aluminum nitride, Mg$_{Al}$-v$_{N}$, charge -1, spin 1/2, about Cs symmetry, nucleus: Al with 3 N at 1.90 to 1.94 Å, 3.12 Å from the atom with the most spin, mean of 2 alike | DD-PBE0 on HSE06 geometries (remark: the isotropic part lacks core polarization) | isotropic ²⁷Al hyperfine coupling a: 90.0 MHz | axial ²⁷Al hyperfine coupling b (A∥ = a + 2b): 11.7 MHz
θ-Al2O3 (C2/m), vacancy of O next to a vacancy of O, charge -1, spin 1/2, on the O site with 3 Al at a mean 1.83 Å and the O site with 3 Al at a mean 1.79 Å, about C1 symmetry, nucleus: Al with 3 O at 1.81 to 1.91 Å, 2.93 Å from the atom with the most spin | HSE06 hybrid DFT (remark: the isotropic part lacks core polarization) | isotropic ²⁷Al hyperfine coupling a: 25.3 MHz | axial ²⁷Al hyperfine coupling b (A∥ = a + 2b): 16.0 MHz